Calculated properties

Crystal, Space group, System, Functional, Remark, Result
gas-phase abstraction MoH2(EtCp)2 + H → MoH2(cyclo[C(CH2CH2)CHCHCHCH])(EtCp) + H2, -, -, PBE0-D3(BJ)//ωB97X-D3(BJ), the same calculation in ωB97M-V missed its lab check on transition metals' reaction enthalpies, Δ_rH(298 K) -5.7 kJ/mol
the reaction AlI3* → AlI2* + I* on Al/Sc-terminated Al3Sc(111) precovered with 2.5 acac per nm², -, "2.03 nm² cell, acac: acetylacetonate", harmonic transition-state theory on RPBE//rev-vdW-DF2, "the layer rearranges into a higher form than its reference, and a lower one may exist; any barrier to entering the layer is left out; may be too fast, as any rise to the separated fragments isn't counted", "log10 of the reactive sticking coefficient at 300 °C, neglecting site blocking by the layer -14.6"
β-Ga2O3, C2/m, "Mg on Ga's site next to interstitial Ga, charge +1, spin 1/2, on the Ga site with 6 O at a mean 2.00 Å, about C1 symmetry, nucleus: O with 4 Ga at 1.90 to 2.11 Å, 1.91 Å from the atom with the most spin", HSE06, this charge is never the stable one, ¹⁷O A-tensor eigenvalue of smallest magnitude -68.6 MHz; intermediate-magnitude principal value of the ¹⁷O hyperfine tensor -68.8 MHz; ¹⁷O A-tensor eigenvalue of largest magnitude -97.9 MHz; core correction A_1c to the ¹⁷O Fermi-contact hyperfine coupling 6.79 MHz
low-density a-InGaZnO₄ model with ρ = 4.75 g·cm⁻³, -, "Zn atom (bonded to 4 O; 2.66 Å from the defect) at interstitial H (charge -1; as a hydroxyl; nearest metals In at 2.5 Å, Zn at 2.7 Å, Zn at 2.7 Å, In at 3.6 Å and Ga at 3.6 Å)", LAK on r2SCAN geometries, "such values missed their lab check; a learned potential made the glass; metals trap two of the electrons, and in HSE06 such forms are almost never as stable as charge +1", QCC C_Q for Zn-67 12.7 MHz
gas-phase dissociation MnCp(CO)2(PH3)⁻ (in loosely held pieces) → MnCp(CO)2⁻ + PH3, -, -, ωB97M-V//ωB97X-D3(BJ), not checked against measurements; the double hybrid and the other functionals disagree, 0 K dissociation energy 0.18 eV
cubic C, "Fd3̄m, #227", "substitutional cadmium atom (CdC), total magnetic moment 2 μB for q = 0 and 1 μB for q = -1", HISS, such values missed their lab check, "Franck–Condon relaxation energy in charge state 0 after a vertical transition from charge state -1 0.14 eV; Huang–Rhys factor on the q = 0 potential energy surface, starting from the q = -1 structure 2.6; effective vibrational quantum ħΩ at charge 0 along the generalized coordinate Q between charge states 0 and -1 52 meV; Franck–Condon relaxation energy in charge state -1 after a vertical transition from charge state 0 0.14 eV; Huang–Rhys factor on the q = -1 potential energy surface, starting from the q = 0 structure 2.6; effective vibrational quantum ħΩ at charge -1 along the generalized coordinate Q between charge states 0 and -1 55 meV"
α-cristobalite SiO₂(101) slab bearing 4.9 single silanols (≡Si-OH) per square nanometer of surface, -, "band of the Ru-N stretch of NH bonded to N and Ru (one mode per cell) at the reacting site after the step O-Ru(EtCp)* + N2H4 → O-Ru(NHNH2)* + EtCpH (earlier: Ru(EtCp)(dmpd) binds at O-H and loses dmpd as Hdmpd; dmpd = 2,4-dimethylpentadienyl), A_cell = 1.6 nm²", rev-vdW-DF2, "such values missed their lab check in r2SCAN+rVV10; the product may have lower forms; less sure, as it couples to atoms that were held", harmonic frequency ω 508 cm-1
zinc-blende InP, "F4̄3m, #216", "phosphorus-site oxygen neighboring a missing indium atom (OP–VIn), q = -2, C3v", RPBE at r2SCAN's lattice, the cell may be too small, "⟨d(O–In)⟩ (defect O, 3 neighbors, 64-site cell, 1 k-point) 2.207 Å"